Simulation summary

* SnHgCu2S4 (space group I-42m), -3% biaxial strain in the (001) plane: PBEsol cell volume per atom 20.4 A^3/atom
* NiLaO2 (space group P4/mmm): HISS cell volume per atom 13.1 A^3/atom
* IrCo3Ag4Te8 (space group R-3m), -2% biaxial strain in the (0001) plane: MACE-MPA-0 (machine-learned potential) cell volume per atom 24.8 A^3/atom
* CoAg (space group R-3m): r2SCAN cell volume per atom 14.4 A^3/atom